Q: What does LDA give for Mg₄Ta₂O₉ (No. 143) (remark: doubtful: it includes the strain energy of another functional's geometry)?
A: The ΔE relative to the P3̄c1 ordered structure (50% unlike pairs) is 297.9 meV/atom.